Calculated properties

Compound & Symmetry & Case & Method & γ_surf [J/m^2] \\
\hline
InGa3Te4 & Pm & (20-1) surface & r2SCAN+rVV10 & 0.12 \\